DFT results

When Sr4SnS5 in I4/m is calculated with TASK, the onset energy of strong light absorption (abs. coeff. 10/μm) is 2.281 eV, the refractive index at a wavelength of 193 nm is 1.496 and the extinction coefficient at 193 nm is 1.135.
We ran DD-RSH-CAM on orthorhombic Ag2 Cs2 Mg1 S4 Zn1 in C222 and found that its onset energy of strong light absorption (abs. coeff. 10/μm) is 4.864 eV, its power reflection coefficient at 589 nm is 12.45 %, its refractive index at a wavelength of 589 nm is 2.091, its extinction coefficient at 589 nm is 0.000, its refractive index at a wavelength of 193 nm is 2.650 and its extinction coefficient at 193 nm is 1.074.